Calculated properties

Crystal  Case  Functional  Remark  Anharmonicity-corrected wavenumber (Morse model) [cm⁻¹]
AlN(10-10) passivated with one NH$_2$ group on every outermost Al and one H atom on every outermost N  band of the less bonded N-H stretch of hydrogen-bonded NH2 bonded to Al (one mode per cell) at the reacting site after the step N-H* + HfCl4 → N-HfCl3* + HCl, supercell cross-section 0.9 nm²  r2SCAN+rVV10  noisy force constants; the product may have lower forms; rough for a hydrogen-bonded group  3413
aminated monoclinic HfO$_2$(001) with 3.8 bridging NH$_2$ and 3.8 bridging OH per nm²  band of the symmetric N-H stretch of weakly hydrogen-bonded NH2 bonded to two Hf (one mode per cell) at the reacting site after the step N-H* + MoO2Cl2 → N-MoO2Cl* + HCl, supercell cross-section 1.1 nm²  r2SCAN+rVV10  such values missed their lab check in r2SCAN+rVV10; the product may have lower forms; rough for a hydrogen-bonded group  3289